Calculated properties

With HSE06, we obtain for cubic PuRbCs₂F₆ (Fm-3m, cubic) a calculated energy band gap of 3.21 eV. With r2SCAN, we obtain for La2YHfP4 (P2/m) an E_form of -1.71 eV atom⁻¹.